Simulation summary

reaction CHClI(g) + e⁻ → CHI⁺(g) + Cl⁻(g) + e⁻ by PBE0-D3(BJ)//ωB97X-D3(BJ) (remark: not checked against measurements) → 0 K thermochemical threshold energy 8.93 eV
ion-pair process e⁻ + FeF(CO)₂ → [FeF(CO)]⁻ + [CO]⁺ + e⁻ (gas phase) by CCSD(T)//ωB97X-D3(BJ) (remark: not checked against measurements; a ground state's spin is unsure; spin-contaminated) → 0 K thermochemical threshold energy 13.19 eV
gas-phase dissociative ionization e⁻ + AlMeBr → AlMe⁺ + Br + 2 e⁻ by CCSD(T)//ωB97X-D3(BJ) (remark: not checked against measurements) → 0 K thermochemical threshold energy 10.71 eV
the gas-phase dissociative ionization e⁻ + WCpH2 → WCpH⁺ + H + 2 e⁻ by CCSD(T)//ωB97X-D3(BJ) (remark: not checked against measurements; a ground state's spin is unsure) → 0 K thermochemical threshold energy 9.32 eV
gas-phase dissociative ionization e⁻ + SiMe3(O2CH) → SiMe3 + O2CH⁺ (rearranged) + 2 e⁻ by B2GP-PLYP-D3(BJ)//ωB97X-D3(BJ) (remark: not checked against measurements) → 0 K thermochemical threshold energy 12.86 eV
the gas-phase ion-pair formation e⁻ + RuCl3Br → RuCl3⁺ + Br⁻ + e⁻ by CCSD(T)//ωB97X-D3(BJ) (remark: not checked against measurements; some of this molecule's thresholds have a large triples correction; a ground state's spin is unsure) → 0 K thermochemical threshold energy 8.19 eV
gas-phase dissociative electron attachment e⁻ + GaCl3(NCMe) → GaCl2(NCMe)⁻ (as loosely held pieces) + Cl, NCMe: acetonitrile by r²SCAN-D4//ωB97X-D3(BJ) (remark: not checked against measurements) → 0 K thermochemical threshold energy 1.52 eV
gas-phase dissociative ionization e⁻ + CF3C≡CF → CF3CC + F⁺ + 2 e⁻, parent molecule: tetrafluoropropyne by CCSD(T)//ωB97X-D3(BJ) → 0 K thermochemical threshold energy 22.92 eV
gas-phase dissociative ionization e⁻ + APTES → CH3CH2OSi(O)(OCH2CH3)CH2CH2CH2NH2 + C2H5⁺ + 2 e⁻, parent molecule: (3-aminopropyl)triethoxysilane by PBE0-D3(BJ)//ωB97X-D3(BJ) (remark: not checked against measurements) → 0 K thermochemical threshold energy 11.82 eV
electron-impact dissociative attachment of CClI gas forming CI and Cl⁻ by PBE0-D3(BJ)//ωB97X-D3(BJ) (remark: not checked against measurements) → 0 K thermochemical threshold energy -0.07 eV
gas-phase dissociative electron attachment e⁻ + WOF4(NHMe2) → WOF4⁻ + HNMe2 by PBE0-D3(BJ)//ωB97X-D3(BJ) (remark: not checked against measurements) → 0 K thermochemical threshold energy -1.13 eV
reaction CHF₂CN(g) + e⁻ → CHFCN⁺(g) + F⁻(g) + e⁻, parent molecule: difluoroacetonitrile by B2GP-PLYP-D3(BJ)//ωB97X-D3(BJ) (remark: not checked against measurements) → 0 K thermochemical threshold energy 10.91 eV